YNi$_3$Cu$_2$ intermetallic [P6/mmm, No. 191]
functional: PBEsol+SOC
density of states within about 0.2 eV of the Fermi energy: 0.686 states/eV per atom

TiRhNi2 [I4/mmm], at 4.5 GPa
functional: r2SCAN-L
density of states within about 0.2 eV of the Fermi energy: 0.871 states/eV per atom
mean Fermi velocity ⟨v$_F$⟩: 2.081 10⁵ m/s
spin polarization near the Fermi level: -45.01 %
maximum local spin moment: 0.408 μ_B

CdPdAu$_6$ intermetallic [I4/mmm, No. 139], under an applied pressure of 4 GPa
functional: MS-B86bl
remark: doubtful
density of states within about 0.2 eV of the Fermi energy: 0.303 states/eV per atom

GaGe$_2$Bi [I$\bar{4}$2d, No. 122]
functional: r2SCAN+SOC
density of states within about 0.2 eV of the Fermi energy: 0.071 states/eV per atom

TiPtSi [P63mc]
functional: PBEsol
density of states within about 0.2 eV of the Fermi energy: 0.336 states/eV per atom
Hill-averaged shear modulus G$_H$: 75.62 GPa
VRH-averaged elastic modulus E: 198.6 GPa
relative energy E$_{rel}$ (reference: F$\bar{4}$3m structure): -1.06 meV/atom
isotropic Poisson ratio (VRH): 0.313
longitudinal wave velocity of the polycrystalline aggregate: 5.273 km s⁻¹

BaSrNi$_4$ intermetallic [Immm, No. 71]
functional: PBEsol
remark: doubtful: the average over energy may be far from the value at the Fermi level itself, and can even change the other way
density of states within about 0.2 eV of the Fermi energy: 1.279 states/eV per atom

RhPt$_5$ intermetallic [Cmmm, No. 65], biaxially strained by -3% in the (010) plane
functional: rMGGAC
density of states within about 0.2 eV of the Fermi energy: 1.662 states/eV per atom

Au$_3$AsTe$_4$ [I$\bar{4}$2m, No. 121], +2.25% equibiaxial strain in (001), other strain components zero
functional: PBEsol
density of states within about 0.2 eV of the Fermi energy: 0.498 states/eV per atom
strain-induced change in total energy: 11.57 meV/atom
mean in-plane stress σ$_∥$ (positive = tensile): 2.578 GPa

YRuAl intermetallic [P$\bar{6}$2m, No. 189]
functional: TM
density of states within about 0.2 eV of the Fermi energy: 0.585 states/eV per atom

scandium hafnium nitride (Sc$_2$Hf$_3$N$_4$) [P$\bar{3}$m1, No. 164]
functional: optB88-vdW
density of states within about 0.2 eV of the Fermi energy: 0.315 states/eV per atom

hexagonal Ni$_3$Sn
functional: r2SCAN+rVV10
density of states within about 0.2 eV of the Fermi energy: 0.570 states/eV per atom

ε-dititanium nitride
functional: PBEsol
density of states within about 0.2 eV of the Fermi energy: 0.478 states/eV per atom
Drude ħω_p (rms average over x, y and z): 3.945 eV
intraband plasma energy for polarisation parallel to the basal plane: 3.243 eV
unscreened plasma frequency along c: 5.065 eV
directionally averaged resistivity–mean free path product: 12.43 10⁻¹⁶ Ω m²
in-plane ρλ product: 18.77 10⁻¹⁶ Ω m²